DFT results

r2SCAN+rVV10 gives the reaction [C2H5O]* + Ru(EtCp)2 → EtCp* + [C2H5O]Ru(EtCp) (Ru(EtCp)2 = bis(ethylcyclopentadienyl)ruthenium) at a full inhibitor layer of ethanol (bound by EtOH → C2H5O* + ½ H2; 6.7 per nm²), less one molecule per cell, on bare TiN(100) surface (1.78 nm² cell) (remark: not checked against measurements; a lower path may exist; from a constrained structure, not a true saddle) an energy of the transition state with respect to the separated reactants of 5.16 eV.
rev-vdW-DF2 predicts that the dissociation of adsorbed WCl6 into adsorbed WCl5 and Cl on W(110) (remark: it probably has a faster way to split) has a dTS(W-Cl), breaking bond of 3.34 angstrom, a ν_imag of the transition state (magnitude, slab frozen) of 47 cm^-1, a q_ads(TS), net Bader charge of -1.20 e and a zero-point vibrational energy correction to the forward reaction barrier of -0.01 eV.
a collision-limit estimate on CCSD(T)//PBE0-D3(BJ) with Lindemann falloff predicts that the gas-phase reaction Al(dmap)I2 → AlI2 + dmap (dmap: 1-dimethylamino-2-propoxide) (remark: not checked against measurements) has a log₁₀ kub (s⁻¹), upper bound at T = 300 °C and p(N2) = 100 Pa of -33.4.
r2SCAN+rVV10 predicts that a shorted capacitor of polar (Pca21) Hf0.5Zr0.5O2 (001) between W(110) electrodes (8 cation planes thick, ordered alloy, bcc W strained to fit the film, abrupt single-domain model, polarization counted from cubic fluorite, with 1/2 O removed and 1/2 N added for each outermost cation at its top interface, polarized toward the top interface, planes counted from the interface that the polarization points away from) (remark: not checked against measurements) has an out-of-plane polar cation–anion displacement δz in cation plane 2 of 0.26 angstrom, an out-of-plane polar cation–anion displacement δz in cation plane 3 of 0.28 angstrom, an out-of-plane polar cation–anion displacement δz in cation plane 4 of 0.28 angstrom, an out-of-plane polar cation–anion displacement δz in cation plane 5 of 0.28 angstrom, an out-of-plane polar cation–anion displacement δz in cation plane 6 of 0.28 angstrom and an out-of-plane polar cation–anion displacement δz in cation plane 7 of 0.28 angstrom.